## Ce2CuS4 (I4/mmm)
SevenNet-0 (machine-learned potential) results
elastic constant C44: 1.91 GPa
Poisson's ratio (Hill average): 0.427